DFT results

Within SOGGA, tetragonal FePt3Cd2 in P4/mmm, tetragonal (on the lattice of FePt3Zn2) is found to have a net magnetization of 0.56 Bohr magnetons per atom.

monoclinic Ti3Co7 in C2/m, monoclinic was studied in MACE-MPA-0 (machine-learned potential), where its formation energy equals -0.27 eV atom⁻¹.